Simulation summary

trigonal Mo2Ta3Nb4 (P-3m1) by DFT (r2SCAN) → theoretical band gap 0.00 eV